Task: estimate the r2SCAN+rVV10 result for Pm-3m TmMg (100)/P63/mmc WS2 (0001).
Answer: smallest cross-interface atomic separation 2.64 Å and potential step due to the interface dipole -1.32 eV

Task: estimate the r2SCAN+rVV10 result for P42/mnm CrO2(100) on Ia-3 Y2O3(110).
Answer: smallest cross-interface atomic separation 1.77 Å and potential step due to the interface dipole 2.58 eV

Task: estimate the r2SCAN+rVV10 result for Pm-3m LaMg (110)/F-43m GaP (110).
Answer: smallest cross-interface atomic separation 2.77 Å and potential step due to the interface dipole -1.21 eV

Q: What does r2SCAN+rVV10 give for Fm-3m Al (100)/R-3m NaRhO2 (10-14)?
A: The smallest cross-interface atomic separation is 1.82 Å and the potential step due to the interface dipole is 1.23 eV.

Q: What does r2SCAN+rVV10 give for Pnma SrRuO3 (100)/P42/mnm SnO2 (100)?
A: The smallest cross-interface atomic separation is 1.91 Å and the potential step due to the interface dipole is -1.86 eV.

Q: What does r2SCAN+rVV10 give for Pca21 PtGeSe (010)/Fd-3m ZnGa2O4 (100)?
A: The smallest cross-interface atomic separation is 2.21 Å and the potential step due to the interface dipole is 0.360 eV.

Task: estimate the r2SCAN+rVV10 result for P63mc ZnS (0001)A [4H polytype]/Fd-3m C (111).
Answer: smallest cross-interface atomic separation 1.90 Å

Q: What does r2SCAN+rVV10 give for Fm-3m Pd (110)/R-3m SrCN2 (01-12)?
A: The smallest cross-interface atomic separation is 2.15 Å and the potential step due to the interface dipole is 1.79 eV.